Simulation summary

At the r2SCAN level, CaBi2ZrO6 [R3] (at 1.5 GPa) shows a lowest optical phonon at the zone centre (negative if imaginary) of 75.26 cm⁻¹, a mean electronic relative permittivity of 5.178, a long-wavelength refractive index (mean over directions) of 2.276 and a birefringence (extraordinary less ordinary index) of -0.071. At the PBEsol level, ordered Ta0.5Nb0.5Mo3 [P4/mmm] (+2% biaxial strain in (100), no Poisson relaxation) shows a lowest optical phonon at the zone centre (negative if imaginary) of 121.1 cm⁻¹. At the PBEsol level, MgGa2Se2Te2 [C2] (+2% biaxial strain in (100), no Poisson relaxation) shows a lowest optical phonon at the zone centre (negative if imaginary) of 58.19 cm⁻¹, a mean electronic relative permittivity of 7.908 and a long-wavelength refractive index (mean over directions) of 2.812. At the r2SCAN level, TiAuIn2 [P4/mmm] (-2.4% [001] uniaxial strain) shows a lowest optical phonon at the zone centre (negative if imaginary) of 55.86 cm⁻¹. At the PBEsol level, B6Sb5P [P31m] (shear strain of +3% between the [11-20] and [0001] directions) shows a lowest optical phonon at the zone centre (negative if imaginary) of 97.53 cm⁻¹. According to PBEsol, Al5N2P3 [Imm2] (on the lattice of Al5N2As3) has a lowest optical phonon at the zone centre (negative if imaginary) of 122.8 cm⁻¹. According to PET-MAD-S 1.6 (machine-learned potential), Cu4Zn2Sn2Se7S [P1] (under 1.5 GPa pressure) has a lowest optical phonon at the zone centre (negative if imaginary) of 41.56 cm⁻¹. According to r2SCAN+D3(BJ), AgNCO [Cmcm] (+1.6% biaxial strain in the (010) plane, other dimensions held) has a lowest optical phonon at the zone centre (negative if imaginary) of 24.50 cm⁻¹. At the r2SCAN level, ZrV4W [F-43m] shows a lowest optical phonon at the zone centre (negative if imaginary) of 148.9 cm⁻¹. According to PBEsol, CaF2-type NiSi2 (-2.25% biaxial strain in (110), no Poisson relaxation) has a lowest optical phonon at the zone centre (negative if imaginary) of 329.0 cm⁻¹, an electron-phonon coupling constant λ of 0.277 and an electrons' mean free path at 300 K of 13.77 nm. According to HSE06, BiVO4 [I41/a] (lattice parameters set to InVO4 values) has a lowest optical phonon at the zone centre (negative if imaginary) of 82.85 cm⁻¹. At the PBEsol level, BeZn2CdS4 [P-42m] shows a lowest optical phonon at the zone centre (negative if imaginary) of 72.90 cm⁻¹, a mean electronic relative permittivity of 6.002, a long-wavelength refractive index (mean over directions) of 2.450 and a birefringence (extraordinary less ordinary index) of -0.021. According to PBEsol, ordered PbSe0.8Te0.2 [C2/m] (uniaxial strain ∥ [001]: +1.5%, transverse dimensions constant) has a lowest optical phonon at the zone centre (negative if imaginary) of 32.66 cm⁻¹. At the PET-OMat-S (machine-learned potential) level, Ga5AlP4As2 [P3m1] (+1% [11-20] uniaxial strain) shows a lowest optical phonon at the zone centre (negative if imaginary) of 39.93 cm⁻¹. At the HSE06 level, Cd2GeO4 [C2/m] (lattice parameters set to Cd2SnO4 values) shows a lowest optical phonon at the zone centre (negative if imaginary) of -119.8 cm⁻¹. At the r2SCAN level, Cd2Zn3S2Te3 [R3m] shows a lowest optical phonon at the zone centre (negative if imaginary) of 25.12 cm⁻¹, a mean lattice thermal conductivity at 300 K of 2.677 W/(m K), a lattice thermal conductivity across the c axis at 300 K of 2.970 W/(m K) and a mean lattice thermal conductivity at 300 K with a single isotope of each element of 2.711 W/(m K). At the PBEsol level, NaLiMgS2 [I-4m2] (remark: doubtful) shows a lowest optical phonon at the zone centre (negative if imaginary) of -60.92 cm⁻¹. At the PET-MAD-S 1.6 (machine-learned potential) level, ordered Ge0.5Sn0.5S2 [I-4] shows a lowest optical phonon at the zone centre (negative if imaginary) of 88.70 cm⁻¹. According to HSE06, La4NiGa3 [Pmm2] has a lowest optical phonon at the zone centre (negative if imaginary) of -42.75 cm⁻¹. According to PBEsol, NiAgSn [I4/mmm] has a lowest optical phonon at the zone centre (negative if imaginary) of 73.66 cm⁻¹. According to PBEsol, CsCdTlF4 [I4mm] (on the lattice of CsMgTlF4) has a lowest optical phonon at the zone centre (negative if imaginary) of -26.07 cm⁻¹, a mean electronic relative permittivity of 3.189, a long-wavelength refractive index (mean over directions) of 1.786 and a birefringence (extraordinary less ordinary index) of -0.022. According to HSE06, Cs2Cu2Cl2IBr [Amm2] (+3% [001] uniaxial strain) has a lowest optical phonon at the zone centre (negative if imaginary) of 35.74 cm⁻¹. At the HSEsol level, PtCoSi [F-43m] shows a lowest optical phonon at the zone centre (negative if imaginary) of 257.6 cm⁻¹. According to PBEsol, AgIn5 [P4/mmm] has a lowest optical phonon at the zone centre (negative if imaginary) of 17.57 cm⁻¹. At the r2SCAN level, BaYCuS3 [Cmcm] (shear strain of +2.25% between the [001] and [010] directions) shows a lowest optical phonon at the zone centre (negative if imaginary) of 63.30 cm⁻¹, a mean electronic relative permittivity of 6.027 and a long-wavelength refractive index (mean over directions) of 2.455. According to rVV10, Ga5Al3TeSe7 [P3m1] (biaxial ε∥ = -1.5%, (0001) plane) has a lowest optical phonon at the zone centre (negative if imaginary) of 12.29 cm⁻¹. According to r2SCAN, Rb2CaThS4 [P2/m] has a lowest optical phonon at the zone centre (negative if imaginary) of 63.08 cm⁻¹, a mean electronic relative permittivity of 4.124 and a long-wavelength refractive index (mean over directions) of 2.031. At the PBEsol level, Cd4SnSe5 [I4/mmm] (-1% [110] uniaxial strain) shows a lowest optical phonon at the zone centre (negative if imaginary) of 31.66 cm⁻¹. At the MACE-MPA-0 (machine-learned potential) level, LuInOSe2 [P4/nmm] (on the lattice of LaInOSe2) shows a lowest optical phonon at the zone centre (negative if imaginary) of -36.92 cm⁻¹. At the PET-OMat-S (machine-learned potential) level, RbCoF6 [R-3m] shows a lowest optical phonon at the zone centre (negative if imaginary) of -417.5 cm⁻¹. At the rVV10 level, BaBi2O4 [C2/m] shows a lowest optical phonon at the zone centre (negative if imaginary) of 39.90 cm⁻¹. According to PET-OMat-S (machine-learned potential), Fe3GaAl2 [P4/mmm] (biaxial ε∥ = -3.6%, (001) plane) has a lowest optical phonon at the zone centre (negative if imaginary) of 128.2 cm⁻¹.